Calculated properties

PdFe$_{6}$ in P$\bar{3}$m1 / r2SCAN meta-GGA / average volume per atom: 12.7 Å^3/atom